Calculated properties

According to rev-vdW-DF2, the reaction Si2H6* → 2 SiH3* on Ni-terminated δ-Ni2Si(100) (axes b < a < c) precovered with 13.4 Si per nm² (1.05 nm² cell) has a Si-Si distance in the transition state (breaking bond) of 2.61 Å, a magnitude of the transition state's imaginary frequency (rigid slab) of 239 cm-1, a net Bader charge on the adsorbate in the transition state of 0.15 e and a zero-point correction to the forward barrier of -0.03 eV.